When intermetallic CoPt2Cu3 (Cmcm, no. 63) is calculated with PBEsol, the mixing enthalpy with respect to P63/mmc CoCu and P63/mmc PtCu is 21.94 meV per atom, the VRH Poisson's ratio is 0.350, the speed of sound (longitudinal, polycrystalline) is 4.645 km/s, the isotropic aggregate VS is 2.229 km/s and the elastic-constant Debye temperature TD is 320.4 K.

We ran PBEsol on scandium indium aluminum nitride (Sc2InAlN4) (Pm, no. 6) (uniaxial [010] strain of -1%) (remark: without LO-TO splitting) and found that its maximum zone-center phonon frequency (no LO-TO splitting) is 669 cm-1.

When β-lutetium pyrosilicate ((100) plane strained biaxially by +1.5%) is calculated with PBEsol (remark: without LO-TO splitting), the maximum zone-center phonon frequency (no LO-TO splitting) is 1081 cm-1.

When Ru2CuAl3 (Cmmm) is calculated with HSE12s, the volume per atom is 13 Å3/atom.